formula; symmetry; functional; result
PbB₅O₇F₃; Cmc2₁, no. 36; HSE; "electronic permittivity 2.58; refractive index 1.60; birefringence 0.135; reflectance below the gap 0.054; electronic polarisability 14.6 Å³ per formula unit"
SrAg₂Se₂; P3̄m1, no. 164; r2SCAN and r2SCAN+rVV10; "electronic permittivity 7.06; ionic permittivity 6.17; refractive index 2.66; birefringence 0.008; reflectance below the gap 0.205; electronic polarisability 19.4 Å³ per formula unit"
SrBi₂SnO₆; R3, no. 146; r²SCAN; "electronic permittivity 5.08; ionic permittivity 32.2; refractive index 2.25; birefringence 0.071; reflectance below the gap 0.148; electronic polarisability 21.5 Å³ per formula unit"
Hf2FePtSb2; I-42d; r²SCAN; "electronic permittivity 17.1; ionic permittivity 8.78; refractive index 4.13; birefringence 0.048; reflectance below the gap 0.372; electronic polarisability 24.0 Å³ per formula unit"